* HgAtF (P-1): r2SCAN+rVV10 hole density of states mass 4.4 m_e, effective density of valence states at 300 K 2.3e+20 per cm³, distance to the next valence band 0.11 eV
* P2TeO7 (P-1): r2SCAN hole density of states mass 4.4 m_e, effective density of valence states at 300 K 2.3e+20 per cm³, distance to the next valence band 0.13 eV